formula; symmetry; method; result
Al4 Au1 Ba2 Zn3; P-4m2; r2SCAN; "N_5d(EF) of Ba in states/(eV·Ba atom) 0.74; N_5d(EF) of Au in states/(eV·Au atom) 0.11; N_3d(EF) of Zn in states/(eV·Zn atom) 0.013; N_3p(EF) of Al in states/(eV·Al atom) 0.57"
Cu1 Ni3 S8; R-3; r2SCAN; "N_3d(EF) of Cu in states/(eV·Cu atom) 0.40; N_3d(EF) of Ni in states/(eV·Ni atom) 0.11; N_3p(EF) of S in states/(eV·S atom) 0.16"
Al2 Ba1 Mg1 Zn1; Imm2; r2SCAN; "N_5d(EF) of Ba in states/(eV·Ba atom) 0.67; N_3d(EF) of Zn in states/(eV·Zn atom) 0.009; N_3p(EF) of Al in states/(eV·Al atom) 0.43"
La3 Pt7 Si4; C2/m; r2SCAN; "N_5d(EF) of La in states/(eV·La atom) 0.35; N_4f(EF) of La in states/(eV·La atom) 0.046; N_5d(EF) of Pt in states/(eV·Pt atom) 0.22; N_3p(EF) of Si in states/(eV·Si atom) 0.27"
Cu1 Ga1 O1 Sc4; Cmcm; r2SCAN; "N_3d(EF) of Sc in states/(eV·Sc atom) 0.11; N_3d(EF) of Cu in states/(eV·Cu atom) 0.008; N_4s(EF) of Ga in states/(eV·Ga atom) 0.001; N_4p(EF) of Ga in states/(eV·Ga atom) 0.043; N_2p(EF) of O in states/(eV·O atom) 0.004"
Au3 Sr4 Zn1; Pmm2; r2SCAN; "N_4d(EF) of Sr in states/(eV·Sr atom) 0.63; N_5d(EF) of Au in states/(eV·Au atom) 0.039; N_3d(EF) of Zn in states/(eV·Zn atom) 0.005"
Fe1 Hf3 Si3; C2/m; r2SCAN; "N_5d(EF) of Hf in states/(eV·Hf atom) 0.49; N_3d(EF) of Fe in states/(eV·Fe atom) 0.90; N_3p(EF) of Si in states/(eV·Si atom) 0.092"
NbW3Mo6; P21/m; r2SCAN; "N_4d(EF) of Nb in states/(eV·Nb atom) 0.34; N_5d(EF) of W in states/(eV·W atom) 0.31; N_4d(EF) of Mo in states/(eV·Mo atom) 0.51"